Simulation summary

unsupported (101) nanosheet comprising 4 cationic layers of orthorhombic Pca21-Hf0.5Zr0.5O2, polar axis c, Hf and Zr in alternate planes, with 3 H2O taken up on each face and 1 × (H⁺ taken off on the positive face and H⁺ added on the negative face) per 37 Å² cell; one-shot HSE06 on r2SCAN+rVV10 orbitals and geometries (remark: not checked against measurements; sensitive to the arrangement of H; the k-mesh can miss a band edge); E_ea relative to the bulk conduction-band edge (positively polarised face) 1.83 eV; χ (bulk CBM, P⁻ surface) 0.70 eV
gaseous W(NH2)3, name: triamidotungsten; CCSD(T)//ωB97X-D3(BJ) (remark: not checked against measurements); IP_vert 7.40 eV
N on O's site in amorphous In-Ga-Zn oxide (In:Ga:Zn = 3:1:2), at an O site originally bonded to Zn at 1.93 Å, Zn at 1.94 Å, In at 2.05 Å; DD-PBE0 (remark: a learned potential made the glass; not checked against measurements, and a related check on crystals missed; one site in one model); reaction energy E_r for occupying the vacant O site from ½N2 (charge state going from 0 to -1, electron chemical potential at the CBM, negative if downhill) 0.67 eV; reaction energy E_r for occupying the vacant O site from ½N2 (charge state going from +2 to -1, electron chemical potential at the CBM, negative if downhill) -0.22 eV
antimony incorporated at one Si lattice site 4.5 Å beneath the IrSi(011) surface (Si-terminated), axes b < a < c; rev-vdW-DF2 (remark: a whole plane shifted sideways, so it may depend on the slab's size); height h of Sb above the top atoms of the bare surface -4.45 Å; off-centre displacement of the antimony atom 0.38 Å; shortest Sb–Ir distance 2.56 Å; shortest Sb–Si distance 2.91 Å; net Bader charge of Sb 0.80 e; largest shift in a host atom's position 0.55 Å
β-Si3N4, vanadium substituting for Si, net spin 0 μB at charge +1 and 1 μB at charge 0; DD-r2SCAN + one-dimensional multiphonon theory with HSE06 coupling (remark: depends on where the coupling is taken; such values missed their lab check badly, and real capture can be far faster); direct multiphonon hole capture cross-section at 300 K, charge state 0 9.2e-20 cm²
O substituting for N at the (11-21) twin boundary in WC-type TaN, one solute atom per 0.66 nm²; RPBE (remark: not checked against measurements); E_seg,min (from a substitutional site in bulk TaN, negative if bound) -0.62 eV
(111)-oriented germanium in which every top surface atom carries one H atom, etch step (*Ge)3GeH + HCl(g) → (*Ge)2GeHCl + *GeH (HCl breaking the Ge-Ge back bond), 1.25 nm² cell; RPBE//r2SCAN+rVV10 (remark: not checked against measurements); pre-reaction adsorption energy (negative = favorable) 0.03 eV; relative energy of the product (separated reactants = 0) 0.85 eV
CH3C_ads → CH2C_ads + H_ads on aluminum-terminated RuAl(100); harmonic transition-state theory on optB88-vdW//rev-vdW-DF2 (remark: the same calculation in rev-vdW-DF2 missed its lab check on barriers); log₁₀ of the forward rate constant k_f (s⁻¹) at 200 °C 6.8; log₁₀ of the forward rate constant k_f (s⁻¹) at 300 °C 7.9; log₁₀ of the forward rate constant k_f (s⁻¹) at 400 °C 8.6; log₁₀(k_−1/s⁻¹), reverse step, per site with θ = 1 for each reacting adsorbate, T = 300 °C 8.2
dissociation of SiH2F2 into SiH2F and F in the gas phase; PBE0-D3(BJ)//ωB97X-D3(BJ) (remark: not checked against measurements); bond strength (BDE, 0 K) 6.54 eV
Si-site-doped SiGe (F-43m) with 7.3×10²⁰ In atoms per cm³ (3.12% of that sublattice), ordered alloy, periodic array of neutral dopants, at the undoped r2SCAN lattice, no spin-orbit coupling; r2SCAN meta-GGA (remark: not checked against measurements); doping-induced shift of the lowest sublevel of the split valence band edge -0.782 eV; SW of the lowest VBM sublevel 10 %; shift of the second-lowest VBM sublevel (doped − undoped) 0.164 eV; VBM spectral weight (second split component from the bottom) 89 %
monoclinic ZrO2 in No. 14, Te substituting for O (Te_O), on the O site with 3 Zr neighbours at a mean 2.09 Å, net spin 0 μB at charge +2 and 1 μB at charge +1, in a metastable form at charge +1; HISS (remark: it has rearranged away from the named sites; one charge is never the lowest (negative U); such barriers missed their lab check, and real ones can be far lower); electron capture barrier from Marcus theory (initial charge state +2) 0.04 eV
In-Zn-O in the amorphous phase (In:Zn at. ratio 5:1), In atom (bonded to 5 O; 2.72 Å from the defect) at interstitial H (charge +1; as a hydroxyl; nearest metals In at 2.5 Å, In at 2.6 Å, In at 2.7 Å, In at 2.9 Å and In at 3.0 Å); LAK on r2SCAN geometries (remark: such values missed their lab check, which had only other elements; a learned potential made the glass); ¹¹⁵In nuclear quadrupole coupling constant (C_Q) 234 MHz
aqueous [RuO2F3(H2O)]⁻ ion, distorted octahedral, triplet; ωB97M-V/SMD//B3LYP-D4 with no outer waters; lowest Ru–F WBI 0.40; largest Ru–F Wiberg bond order 0.41; lowest Ru–oxo Wiberg bond index 1.52; largest Ru=O Wiberg bond index 1.58; WBI for the Ru–O_water bond 0.16
amorphous 1:1:4 indium-gallium-zinc oxide, Zn atom (bonded to 4 O; 3.17 Å from the defect) at an O vacancy holding one H (charge -1; as H on metal; the missing O was bonded to 4 Zn; nearest metals Zn at 1.1 Å, Zn at 1.6 Å, Zn at 2.2 Å, Zn at 3.2 Å and Zn at 3.3 Å); r2SCAN meta-GGA (remark: not checked against measurements; a learned potential made the glass; metals trap two of the electrons, and in HSE06 such forms are almost never as stable as charge +1; includes a lasting rearrangement of the glass; without the cell's charged background, about 0.2 eV higher per unit of positive charge; with the core hole its sign may differ); initial-state Zn 1s binding energy relative to the average for zinc in the defect-free film -0.11 eV; initial-state contribution to the Zn 1s binding energy shift, referenced to the same atom with no defect present -0.10 eV
gas-phase ion-pair formation e⁻ + ZrF4(OMe2) → ZrF4⁻ + Me2O⁺ + e⁻; B2GP-PLYP-D3(BJ)//ωB97X-D3(BJ) (remark: not checked against measurements); thermochemical threshold at 0 K 10.20 eV
OH-terminated amorphous HfO2 (6.7 OH nm⁻²), reaction Hf(NMe2)4 → HfC8H24N4(H)* (in which the surface's O-H bond parts, with what it took from the surface in brackets; Hf(NMe2)4 = tetrakis(dimethylamido)hafnium) at a full inhibitor layer of ethanethiol (bound by EtSH + OH* → C2H5S* + H2O; 3.3 per nm²), less one molecule per cell,, 1.19 nm² cell; optB88-vdW//r2SCAN+rVV10 (remark: not checked against measurements; one patch of a glass that a learned potential made); ΔE_rxn (separated reactants → adsorbed products) -2.17 eV
the reaction CH2CHCCH* → CH2CHCC* + H* on Mo/N-terminated β-Mo2N(001); optB88-vdW//rev-vdW-DF2 (remark: not checked against measurements; the program warned about an electronic state); surface reaction energy ΔE, each adsorbate in its own cell 0.04 eV
perovskite modification of KTaO3, (001) film at +3% biaxial strain, space group Amm2, pseudocubic axes a ≤ b; r2SCAN+rVV10 (remark: this method missed its lab check; r2SCAN+rVV10 missed a lab check of how strain shifts anatase's soft mode; the soft mode is very sensitive to the pseudopotentials); soft TO mode frequency for E ∥ a 225 cm^-1; soft TO mode frequency for E ∥ b 225 cm^-1; wavenumber of the soft transverse optical phonon polarised along c 230 cm^-1; ratio of the soft-mode dielectric strength to the ionic permittivity along a 0.46; Δε_soft/ε_ion along b 0.44; relative weight of the soft mode in the phonon part of the permittivity (E ∥ c) 0.86
Ca/1H-WS2 free-standing monolayer with a four-S vacancy cluster made of two adjacent empty columns (one Ca atom), at the transition state for passing through; r2SCAN+rVV10; deformation energy, E_def, of the 2D sheet 3.40 eV
amorphous 1:1:2 indium-gallium-zinc oxide, O atom (bonded to 1 Ga and 3 Zn at 1.87 to 2.18 Å), defect-free, quenched sample 4; r2SCAN with semicore states (remark: such values missed their lab check; a learned potential made the glass; the sign means little, as η is near 1); C_Q(¹⁷O) 3.58 MHz
clean W(110) surface, reaction Hf(MeCp)2Me(OMe) → Hf(MeCp)2(OMe)* + Me* (Hf(MeCp)2Me(OMe) = methoxo(methyl)bis(methylcyclopentadienyl)hafnium) at a full inhibitor layer of 3-hexyne (bound by hexyne → C6H9* + ½ H2; 3.4 per nm²), less one molecule per cell,, 1.48 nm² cell; rev-vdW-DF2//r2SCAN+rVV10 (remark: not checked against measurements; from a constrained structure, not a true saddle); transition-state energy relative to the separated reactants 1.37 eV; barrier height measured from the adsorbed state 2.19 eV; E_TS(inhibited) − E_TS(uninhibited), each at its best site 3.91 eV
SiO2, lattice O atom given an initial recoil energy, α-quartz structure, bonded to 2 Si, 180-atom cell at 0 K, kicked about 3° off the line of one of its bonds, away from that neighbour, 43° from pointing at a bonded neighbour, 109° from the c axis, on a line that passes 1.1 Å from the Si atom 1.2 Å ahead, one trajectory after a recoil of 18.8 eV; r2SCAN molecular dynamics; final number of oxygen vacancies (V_O) 1; final number of silicon vacancies (V_Si) 0.00; total number of atoms left in interstitial, off-lattice or antisite positions 3; like-atom replacement count 0.00; final PKA displacement 1.9 Å
amorphous 2:3:1 indium-gallium-zinc oxide, O atom (bonded to 2 In, 1 Ga and 1 Zn at 1.88 to 2.21 Å), defect-free, quenched sample 2; HSE06 on r2SCAN geometries (remark: such values missed their lab check; a learned potential made the glass); C_Q(¹⁷O) 2.56 MHz
WC in No. 187, freestanding 1.17-nm-thick (11-20)-oriented thin film, 8 atomic layers; RPBE on rescaled r2SCAN geometries (remark: functionals differ widely on its moments); electronic density of states at the Fermi energy, N(E_F) 0.276 states/(eV atom)